Calculated properties

## hydrogen-covered (110) surface of silicon, neutral Ga atom on Si's site, 1.25 nm² cell
r2SCAN+rVV10 results
mean length of the Ga atom's bonds to the host (in the top atomic layer): 2.42 Å
mean length of the Ga atom's bonds to the host (in the second atomic layer): 2.40 Å
mean length of the Ga atom's bonds to the host (in the third atomic layer): 2.38 Å
mean length of the Ga atom's bonds to the host (in the fourth atomic layer): 2.38 Å
mean length of the Ga atom's bonds to the host (in the sixth atomic layer): 2.38 Å
mean length of the Ga atom's bonds to the host (in the top atomic layer, without that site's H): 2.36 Å